DFT results

Crystal & Case & Theory & Remark & Result \\
\hline
amorphous 1:3:2 indium-gallium-zinc oxide & O atom (bonded to 2 In, 1 Ga and 1 Zn; 3.50 Å from the defect) at an O vacancy (charge +2; the missing O was bonded to 2 In, 1 Ga and 1 Zn; nearest metals Ga at 2.1 Å, In at 2.3 Å, Zn at 2.5 Å, In at 2.7 Å and Ga at 3.6 Å) & r2SCAN & such values missed their lab check; a learned potential made the glass; includes a lasting rearrangement of the glass & ¹⁷O C_Q -1.49 MHz; asymmetry ηQ of the quadrupole coupling tensor 0.82 \\
gallium zinc oxide (amorphous, 1 Ga per 5 Zn) & Zn atom (bonded to 4 O at 1.91 to 2.13 Å), quenched, defect-free, sample ID 2 & r2SCAN & such values missed their lab check; a learned potential made the glass & C_Q(⁶⁷Zn) 21.8 MHz; asymmetry ηQ of the quadrupole coupling tensor 0.83 \\
M-phase (P21/c) Hf0.5Zr0.5O2 (001) film with 6 layers of metal ions and vacuum on both sides & alternating Hf/Zr layers, coverage of 1 H2O per 27 Å² surface cell on each side & one-shot HSE06 on r2SCAN+rVV10 orbitals and geometries & the same calculation in r2SCAN+rVV10 missed its lab check & specific surface energy (mean of both faces, relative to the crystal and free H2O at 0 K) 0.43 J m⁻²; binding energy per adsorbed H2O relative to the pristine film (negative for favorable binding) -1.847 eV \\
MoN(CO)3* → Mo(CO)3* + N* on the Mo/N-terminated β-Mo2N(001) surface & - & rev-vdW-DF2 & this method missed its lab check & energy barrier for the surface reaction from the adsorbed initial state 0.45 eV \\
electron ionization of gaseous Ru(CO)(PH3) with neutral loss of Ru(PH3) to leave CO⁺ and 2 free electrons & - & CCSD(T)//ωB97X-D3(BJ) & not checked against measurements; a ground state's spin is unsure; a species has a lower, rearranged form & reaction threshold energy from thermochemistry at 0 K 16.05 eV \\
zinc-doped P6₃mc GaN with 2.08% substitution on the gallium sublattice (9.2×10²⁰ dopant atoms/cm³) & without spin-orbit coupling, periodic arrangement of neutral dopant atoms, undoped bulk r2SCAN cell dimensions & HSE06 on r2SCAN geometries & this method missed its lab check & optical band gap widening 0.127 eV; m*_opt (holes) 1.41 m0; unscreened Drude plasma energy 0.945 eV \\
(101)-oriented α-cristobalite SiO2 with a single-silanol surface concentration of 4.9 × 10¹⁴ cm⁻² & O atom (in C2H6GaO3; bonded to O and C) of the adsorbed product of the step O-GaMe2* + O3 → O-GaMe(CH2-OOOH)* (earlier: GaMe3 binds at O-H and loses Me as CH4), adsorbate coverage of 0.61 per nm² & r2SCAN+rVV10 & the product may have lower forms & internuclear distance of the oxygen-oxygen bond 1.42 Å; r(O-C) 1.44 Å; height along the surface normal, measured from the adsorbate-free slab's topmost heavy atom 2.6 Å \\
wurtzite GaN with Zn on 12.5% of the cation sites and compensating vacancies on 4.17% of the N sites & stress-free, one quasi-random Ga42Zn6N46 cell, single domain & HSE06 & not checked against measurements & stiffness tensor element c11 316 GPa; stiffness tensor element c12 120 GPa; stiffness tensor element c13 91 GPa; stiffness tensor element c33 345 GPa; stiffness tensor element c44 84 GPa \\